r2SCAN+rVV10 predicts that Ir(111) on ZrO2(100) (polar orthorhombic hafnia structure) has an interlayer distance at the interface of 1.93 Å. r2SCAN+rVV10 predicts that the MgGa2O4 (001) (spinel structure)–Fe (110) interface has an interlayer distance at the interface of 2.14 Å. r2SCAN+rVV10 gives the Sr-terminated SrZrO3 (010) (orthorhombic perovskite structure)–Zr (0001) interface an interlayer distance at the interface of 2.53 Å. r2SCAN+rVV10 predicts that the TiC (110) (rock salt structure)–Co (0001) interface has an interlayer distance at the interface of 1.51 Å. r2SCAN+rVV10 predicts that the WO3 (−101) (monoclinic tungsten trioxide structure)–Ir (001) interface has an interlayer distance at the interface of 1.57 Å. r2SCAN+rVV10 gives the BeAl2O4 (100) (olivine structure)–TiN (001) interface an interlayer distance at the interface of 2.06 Å. r2SCAN+rVV10 gives the BeO (11−20) (wurtzite structure)–Al (001) interface an interlayer distance at the interface of 2.09 Å. r2SCAN+rVV10 gives V(110) on HfO2(−111) (baddeleyite structure) an interlayer distance at the interface of 1.29 Å.